Simulation summary

An In atom (bonded to 5 O at 2.00 to 2.25 Å) in amorphous phase of In-Ga-Zn-O with 4:1:1 cation stoichiometry (pristine, quenched model 3) was studied in LAK on r2SCAN geometries (remark: such values missed their lab check, which had only other elements; a learned potential made the glass; the sign means little, as η is near 1), where its QCC C_Q for In-115 equals -157 MHz. Within LAK on r2SCAN geometries, an In atom (bonded to 6 O; 3.04 Å from the defect) at interstitial H (charge -1; as a hydroxyl; nearest metals Zn at 2.5 Å, Ga at 2.6 Å, In at 2.8 Å, In at 2.9 Å and In at 3.0 Å) in amorphous phase of In-Ga-Zn-O with 2:3:1 cation stoichiometry (remark: such values missed their lab check, which had only other elements; a learned potential made the glass; metals trap two of the electrons, and in HSE06 such forms are almost never as stable as charge +1; includes a lasting rearrangement of the glass) is found to have a QCC C_Q for In-115 of -195 MHz. Within LAK on r2SCAN geometries, an In atom (bonded to 5 O; to 4 O without the defect; 3.08 Å from the defect) at an O vacancy holding one H (charge +1; as H on metal; the missing O was bonded to 3 In; nearest metals In at 1.6 Å, In at 2.2 Å, In at 2.4 Å, In at 3.1 Å and In at 3.8 Å) in amorphous In2O3 (a-In2O3) (remark: such values missed their lab check, which had only other elements; a learned potential made the glass; includes a lasting rearrangement of the glass) is found to have a QCC C_Q for In-115 of 157 MHz. An In atom (bonded to 5 O; 3.33 Å from the defect) at an O vacancy holding one H (charge +1; as H on metal; the missing O was bonded to 3 In; nearest metals In at 2.0 Å, In at 2.5 Å, Zn at 2.8 Å, In at 2.9 Å and In at 3.3 Å) in amorphous phase of In-Ga-Zn-O with 4:2:3 cation stoichiometry was studied in LAK on r2SCAN geometries (remark: such values missed their lab check, which had only other elements; a learned potential made the glass), where its QCC C_Q for In-115 equals 193 MHz. An In atom (with a share of the trapped electrons; neighbours O at 2.10, 2.17, 2.19 and 2.23 Å; nearest metal In at 2.88 Å; 3.65 Å from the defect) at interstitial H (charge -1; as a hydroxyl; nearest metals Zn at 2.3 Å, Zn at 2.3 Å, Zn at 2.4 Å, Zn at 2.5 Å and Zn at 2.7 Å) in a-In-Zn-O (cation ratio In:Zn = 1:3) was studied in r²SCAN (remark: such values missed their lab check, which had only other elements; a learned potential made the glass; it may ionize in a larger cell; metals trap two of the electrons, and in HSE06 such forms are almost never as stable as charge +1; includes a lasting rearrangement of the glass), where its QCC C_Q for In-115 equals 159 MHz and its asymmetry parameter η of the electric field gradient tensor equals 0.68. Within LAK on r2SCAN geometries, an In atom (bonded to 6 O at 2.11 to 2.47 Å) in amorphous InGaZnO4 quenched at 3 K/ps (pristine, quenched model 3) (remark: such values missed their lab check, which had only other elements; a learned potential made the glass) is found to have a QCC C_Q for In-115 of -121 MHz. An In atom (bonded to 5 O at 2.02 to 2.30 Å) (the lower in coupling of 2 such) in a-In-Zn-O (cation ratio In:Zn = 1:1) (pristine, quenched model 1) was studied in r2SCAN with semicore states (remark: such values missed their lab check, which had only other elements; a learned potential made the glass; the sign means little, as η is near 1), where its QCC C_Q for In-115 equals 332 MHz. Within r²SCAN, an In atom (with a share of the trapped electrons; neighbours O at 2.03, 2.21, 2.52 and 2.55 Å; nearest metal Ga at 2.59 Å; 2.82 Å from the defect) at an O vacancy holding one H (charge -1; as H on metal; the missing O was bonded to 3 Ga; nearest metals Ga at 1.8 Å, Ga at 2.0 Å, Ga at 2.3 Å, In at 2.8 Å and Ga at 2.9 Å) in amorphous phase of In-Ga-Zn-O with 1:4:1 cation stoichiometry (remark: such values missed their lab check, which had only other elements; a learned potential made the glass; metals trap two of the electrons, and in HSE06 such forms are almost never as stable as charge +1; includes a lasting rearrangement of the glass) is found to have a QCC C_Q for In-115 of -511 MHz and an asymmetry parameter η of the electric field gradient tensor of 0.78. Within HSE06 on r2SCAN geometries, an In atom (bonded to 6 O; 3.68 Å from the defect) at interstitial H (charge -1; as a hydroxyl; nearest metals In at 2.6 Å, In at 2.6 Å, In at 2.8 Å, In at 2.9 Å and In at 3.0 Å) in amorphous phase of In-Ga-Zn-O with 10:1:1 cation stoichiometry (remark: such values missed their lab check, which had only other elements; a learned potential made the glass; it may ionize in a larger cell; metals trap two of the electrons, and in HSE06 such forms are almost never as stable as charge +1; includes a lasting rearrangement of the glass) is found to have a QCC C_Q for In-115 of 172 MHz. An In atom (bonded to 5 O; 2.75 Å from the defect) at interstitial H (charge -1; as a hydroxyl; nearest metals Zn at 2.4 Å, Ga at 2.5 Å, In at 2.6 Å, In at 2.7 Å and In at 2.8 Å) in amorphous In-Ga-Zn oxide (In:Ga:Zn = 5:1:3) was studied in HSE06 on r2SCAN geometries (remark: such values missed their lab check, which had only other elements; a learned potential made the glass; metals trap two of the electrons, and in HSE06 such forms are almost never as stable as charge +1), where its QCC C_Q for In-115 equals -398 MHz. An In atom (bonded to 5 O; 3.14 Å from the defect) at an O vacancy (charge +2; the missing O was bonded to 1 In and 2 Zn; nearest metals Zn at 2.2 Å, Zn at 2.3 Å, In at 2.4 Å, Zn at 3.1 Å and In at 3.1 Å) in amorphous phase of In-Ga-Zn-O with 2:1:3 cation stoichiometry was studied in HSE06 on r2SCAN geometries (remark: such values missed their lab check, which had only other elements; a learned potential made the glass), where its QCC C_Q for In-115 equals -288 MHz. An In atom (neighbours O at 2.04, 2.15, 2.16, 2.23 and 2.38 Å; nearest metal Zn at 3.08 Å; 2.85 Å from the defect) at interstitial H (charge +1; as a hydroxyl; nearest metals In at 2.5 Å, Zn at 2.5 Å, Zn at 2.5 Å, Zn at 2.7 Å and In at 2.8 Å) in amorphous phase of In-Ga-Zn-O with 1:1:4 cation stoichiometry was studied in r²SCAN (remark: such values missed their lab check, which had only other elements; a learned potential made the glass; includes a lasting rearrangement of the glass), where its QCC C_Q for In-115 equals 361 MHz and its asymmetry parameter η of the electric field gradient tensor equals 0.47. Within r2SCAN with semicore states, an In atom (bonded to 5 O at 2.03 to 2.34 Å) in amorphous In-Ga-Zn oxide (In:Ga:Zn = 2:1:1) (defect-free, quenched sample 6) (remark: such values missed their lab check, which had only other elements; a learned potential made the glass) is found to have a QCC C_Q for In-115 of -368 MHz. Within r²SCAN, an In atom (bonded to 6 O at 2.12 to 2.32 Å) in a-In-Ga-O (cation ratio In:Ga = 3:1) (pristine, quenched model 2) (remark: such values missed their lab check, which had only other elements; a learned potential made the glass) is found to have a QCC C_Q for In-115 of -195 MHz and an asymmetry parameter η of the electric field gradient tensor of 0.79. Within LAK on r2SCAN geometries, an In atom (bonded to 5 O at 2.08 to 2.25 Å) in a-In-Ga-O (cation ratio In:Ga = 1:2) (pristine, quenched model 2) (remark: such values missed their lab check, which had only other elements; a learned potential made the glass) is found to have a QCC C_Q for In-115 of -252 MHz. An In atom (bonded to 6 O; 2.73 Å from the defect) at interstitial H (charge -1; as a hydroxyl; nearest metals In at 2.5 Å, Zn at 2.7 Å, In at 2.7 Å, In at 2.8 Å and In at 3.1 Å) in amorphous phase of In-Ga-Zn-O with 3:1:1 cation stoichiometry was studied in LAK on r2SCAN geometries (remark: such values missed their lab check, which had only other elements; a learned potential made the glass; it may ionize in a larger cell; metals trap two of the electrons, and in HSE06 such forms are almost never as stable as charge +1; includes a lasting rearrangement of the glass), where its QCC C_Q for In-115 equals -272 MHz. Within LAK on r2SCAN geometries, an In atom (bonded to 5 O at 2.08 to 2.32 Å) in amorphous In-Ga-Zn oxide (In:Ga:Zn = 3:1:2) (defect-free, quenched sample 2) (remark: such values missed their lab check, which had only other elements; a learned potential made the glass) is found to have a QCC C_Q for In-115 of 389 MHz. An In atom (bonded to 6 O; 2.59 Å from the defect) at an O vacancy holding two H (charge +2; as one H on metal and a hydroxyl; the missing O was bonded to 2 In and 1 Ga; nearest metals Ga at 1.7 Å, In at 2.1 Å, Zn at 3.2 Å, In at 3.3 Å and Zn at 3.4 Å) in amorphous In-Ga-Zn oxide (In:Ga:Zn = 5:1:6) was studied in HSE06 on r2SCAN geometries (remark: such values missed their lab check, which had only other elements; a learned potential made the glass), where its QCC C_Q for In-115 equals -184 MHz. An In atom (bonded to 6 O at 2.07 to 2.41 Å) in a-In-Ga-O (cation ratio In:Ga = 1:1) (pristine, quenched model 1) was studied in r2SCAN with semicore states (remark: such values missed their lab check, which had only other elements; a learned potential made the glass; the sign means little, as η is near 1), where its QCC C_Q for In-115 equals 195 MHz. Within r²SCAN, an In atom (bonded to 6 O; 3.78 Å from the defect) at an O vacancy holding one H (charge +1; as H on metal; the missing O was bonded to 1 In, 2 Ga and 1 Zn; nearest metals Ga at 1.8 Å, In at 2.0 Å, Ga at 2.5 Å, Zn at 2.6 Å and Ga at 3.7 Å) in amorphous phase of In-Ga-Zn-O with 1:2:1 cation stoichiometry (remark: such values missed their lab check, which had only other elements; a learned potential made the glass) is found to have a QCC C_Q for In-115 of -411 MHz and an asymmetry parameter η of the electric field gradient tensor of 0.54. An In atom (bonded to 6 O at 2.11 to 2.32 Å) in amorphous phase of In-Ga-Zn-O with 1:1:2 cation stoichiometry (pristine, quenched model 4) was studied in HSE06 on r2SCAN geometries (remark: such values missed their lab check, which had only other elements; a learned potential made the glass), where its QCC C_Q for In-115 equals 176 MHz. Within r²SCAN, an In atom (bonded to 5 O; to 6 O without the defect; 2.63 Å from the defect) at an O vacancy (charge +2; the missing O was bonded to 3 In; nearest metals In at 2.1 Å, In at 2.6 Å, In at 3.4 Å, In at 3.5 Å and In at 3.5 Å) in a-In-Zn-O (cation ratio In:Zn = 2:1) (remark: such values missed their lab check, which had only other elements; a learned potential made the glass) is found to have a QCC C_Q for In-115 of 196 MHz and an asymmetry parameter η of the electric field gradient tensor of 0.25. An In atom (bonded to 4 O; to 5 O without the defect; 2.57 Å from the defect) at an O vacancy (charge 0; the missing O was bonded to 4 In; nearest metals In at 2.1 Å, In at 2.2 Å, In at 2.6 Å, In at 2.7 Å and Zn at 3.3 Å) in a-In-Zn-O (cation ratio In:Zn = 5:1) was studied in LAK on r2SCAN geometries (remark: such values missed their lab check, which had only other elements; a learned potential made the glass; the structure isn't a minimum in HSE06), where its QCC C_Q for In-115 equals 348 MHz. Within r²SCAN, an In atom (bonded to 5 O; 2.87 Å from the defect) at interstitial H (charge -1; as H on metal; nearest metals Ga at 1.8 Å, In at 1.8 Å, In at 2.9 Å, Ga at 3.0 Å and Ga at 3.3 Å) in a-In-Ga-O (cation ratio In:Ga = 2:1) (remark: such values missed their lab check, which had only other elements; a learned potential made the glass; usually not the lowest form at this charge) is found to have a QCC C_Q for In-115 of 273 MHz and an asymmetry parameter η of the electric field gradient tensor of 0.30.